Simulation summary

1. Y4PtSe2S in P2/m, V_S (q = 0), supercell size: 32 atoms: r2SCAN average outward movement of the atoms coordinating the defect site -0.014 angstrom, maximum host-atom displacement 0.068 angstrom
2. SrAu5Ga in I-4m2, (100) facet, 3.6 Å thick: LDA WF 5.03 eV
3. CsPo in P6_3/mmc, (11-20) facet, 6.2 Å thick: PET-MAD-S 1.6 (machine-learned potential) surface energy 0.18 J m-2
4. Mg2CdZn5O8 in P3m1, Cd_Zn (q = 0) (site 3 of 5), supercell size: 64 atoms: r2SCAN average outward movement of the atoms coordinating the defect site 0.172 angstrom, maximum host-atom displacement 0.216 angstrom